Simulation summary

| formula | symmetry | case | functional | electron effective mass [m_e] |
|---|---|---|---|---|
| LaAuO₂ | Pnnm, no. 58 | +0.5% biaxial strain in the (010) plane | optB88-vdW | 0.45 |
| KIrSe2 | R-3m | - | PBEsol | 0.30 |
| PdTeO₃ | P2₁/m, no. 11 | - | r2SCAN | 0.64 |
| Pb₃ZnSTe₃ | R3m, no. 160 | - | LDA | 0.58 |